1. a-InGaZnO₄ obtained at a quenching rate of 3 K ps⁻¹, Ga atom (bonded to 4 O; 3.83 Å from the defect) at an O vacancy (charge +2; the missing O was bonded to 1 In and 2 Ga; nearest metals Ga at 2.2 Å, In at 2.5 Å, Ga at 2.7 Å, Ga at 3.2 Å and In at 3.7 Å): DFT-r2SCAN (remark: not checked against measurements; a learned potential made the glass; includes a lasting rearrangement of the glass; without the cell's charged background, about 0.2 eV higher per unit of positive charge; with the core hole its sign may differ) initial-state Ga 1s binding-energy shift (relative to its element's mean in the defect-free film) -0.20 eV, initial-state Ga 1s binding-energy shift (relative to the same atom without the defect) -0.13 eV
2. amorphous In-Ga-Zn-O (In:Ga:Zn = 4:1:1), Zn atom (with a share of the trapped electrons; neighbours O at 1.97, 1.98 and 2.47 Å; nearest metal In at 2.53 Å; 2.32 Å from the defect) at interstitial H (charge -1; as a hydroxyl; nearest metals Zn at 2.3 Å, In at 2.5 Å, In at 2.6 Å, In at 2.6 Å and In at 2.8 Å): DFT-r2SCAN (remark: such values missed their lab check; a learned potential made the glass; it may ionize in a larger cell; metals trap two of the electrons, and in HSE06 such forms are almost never as stable as charge +1) quadrupole coupling C_Q of ⁶⁷Zn 37.5 MHz, field-gradient asymmetry η 0.50